When hexagonal Mg2HfB6 in P6/mmm is calculated with r²SCAN, the electrical resistivity of a square nanowire 8 nm wide at room temperature (r2SCAN) is 22.4 μΩ cm.

We ran Boltzmann equation in r2SCAN on trigonal ZnCo3S4 in P3m1 (remark: without scattering by spins) and found that its κ_L anisotropy (max/min) at room temperature from the r²SCAN phonon BTE is 1.17, its minimum over directions of the lattice thermal conductivity κ_l at room temperature from r2SCAN Boltzmann transport is 33.20 W/m-K and its κ_l,avg at room temperature (r²SCAN) is 36.9 W/m-K.

When tetragonal BaIr4Si4 in I4/m is calculated with BEEF-vdW, the ρ is 10.42 g cm⁻³, the decomposition energy (negative if stable) is 40 meV per atom and the DOS at the Fermi level is 0.38 per eV per atom.

We ran GGA-PBEsol on tetragonal TiTa2Re2(107) surface in I4/mmm and found that its surface energy is 3.25 J m-2.

When LuScAl2O6 in Pmn21 is calculated with r²SCAN, the net magnetic moment μ is 0.00 μB per atom.

We ran r²SCAN on BSb3N in P-3 and found that its calculated energy band gap is 0.00 eV.

When BaWO3F2 in P21/c is calculated with r²SCAN, the compression modulus is 46 GPa.

We ran r²SCAN on tetragonal TiTaCN in P4/mmm and found that its shear elastic modulus is 216 GPa and its elastic modulus is 528 GPa.

When triclinic SbOF2(211) surface in P-1 is calculated with r2SCAN+rVV10, the ionization energy is 8.02 eV.

We ran r2SCAN+rVV10 on rhombohedral TlTbSe2 in R-3m and found that its compression modulus is 46 GPa.

When orthorhombic CaYB3O7 in Cmm2 is calculated with r²SCAN, the shear elastic modulus is 122 GPa and the elastic modulus is 303 GPa.

When hexagonal TaWC2 in P63/mmc is calculated with r²SCAN, the compression modulus is 363 GPa.

We ran r²SCAN on Mo2SiP in P-6m2 and found that its compression modulus is 218 GPa.

When tetragonal AgMg2AlTe4(102) surface in I-42m is calculated with r²SCAN, the surface energy is 0.37 J m-2.

We ran GGA-PBEsol on the (20-3) surface of Nb5TcNi2B6 in Cm (no spin) and found that its surface energy is 3.54 J m-2.

When triclinic MgSi2O5 in P-1 is calculated with HSE, the calculated E_g^dir is 6.90 eV.

When monoclinic Zn2ZrTiN4(010) surface in Pc is calculated with r²SCAN, the surface energy is 1.43 J m-2.

We ran a fit to the RPA's screening (on r2SCAN's bands) on CsNa2Be6(BO3)5 in C2 and found that its inverse screening length is 1.39 Å⁻¹.

When monoclinic PbSnGeTe3 in Cm (temperature: 600, bands: hse06, carriers: holes, doping: 19) is calculated with perturbation theory (r2SCAN), the ε_∞ used in AMSET is 25.5.

When triclinic AlCrV2O8 in P-1 is calculated with r2SCAN+U, the decomposition energy (negative if stable) is 23 meV per atom.

As measured, Cu2GeTe3 (phase not stated) has a formation enthalpy of -92 kJ/mol (298 K, EMF). When monoclinic Cu2GeTe3 in Pm is calculated with r2SCAN+rVV10, the heat of formation is -0.03 eV/atom.

We ran HSE on rhombohedral DyBiO3 in R3c (remark: 4f levels left out) and found that its calculated E_g^dir is 4.70 eV.

When tetragonal Li2BaSnS4 in I-42m is calculated with r2SCAN+rVV10, the shear elastic modulus is 22 GPa and the elastic modulus is 56 GPa.

When tetragonal Nb7Bi(001) surface in P4/nmm is calculated with r²SCAN, the surface energy is 0.13 J m-2.